{"formula": "sapphire (Al2O3)", "case": "(Y_Al–N_O) defect complex", "xc": "hybrid DFT (HSE06)", "remark": "the host may rearrange around N_O–Y_Al(+3)", "metastable (+3/+2) CTL above the VBM [eV]": 1.14, "metastable (+3/+2) CTL below the CBM [eV]": 6.96}
{"formula": "NbVO5(011) surface", "sg": "Pnma", "case": "top layer O, then a half layer of O and V", "xc": "DFT (r2SCAN)", "specific surface energy [J/m^2]": 0.59}
{"formula": "CdSbP", "sg": "C2", "case": "Ge_P defect", "xc": "r2SCAN+rVV10 with HSE06 band edges", "(0/-1) CTL above the VBM [eV]": 0.01, "(0/-1) CTL below the CBM [eV]": 0.71}
{"formula": "VSe4(10-1) surface", "sg": "C2/c", "case": "top layer Se, then 2 Se and Se", "xc": "r2SCAN+rVV10", "mean in-plane tensile surface stress [N/m]": 0.1}
{"formula": "wurtzite GaN", "sg": "P63mc", "case": "interstitial Li", "xc": "hybrid DFT (HSE06)", "remark": "shallow levels aren't counted", "stable charge state for all Fermi levels in the gap [e]": 1}
{"formula": "InF3(01-15) surface", "sg": "R-3c", "case": "top layer a half layer of In, then F", "xc": "DFT (r2SCAN)", "change in distance of the outermost In atoms from the slab midplane on relaxation [Å]": -1.88}
{"formula": "Cs3Al2Sb3", "sg": "P21/m", "case": "Cr on Al's site", "xc": "r2SCAN+rVV10 with HSE06 band edges", "remark": "further charges may be stable", "zero-phonon line energy E_ZPL for capture of a hole by the defect with charge -1 [eV]": 0.73, "lattice relaxation energy for hole capture by the -1 charge state [eV]": 0.21, "mean phonon energy of the q → q + 1 hole-capture transition with q = -1 [meV]": 20, "Huang–Rhys factor S (lower bound, hole capture, q = -1)": 10.7, "classical barrier for nonradiative hole capture in charge state -1 [eV]": 0.33, "vertical emission energy for radiative hole capture by the -1 state [eV]": 0.52}
{"formula": "AlTa2O6(001) surface", "sg": "P42/mnm", "case": "top layer a half layer of AlO2, then TaO2, from the bulk band edges", "xc": "hybrid DFT (HSE06)", "EA [eV]": 2.46}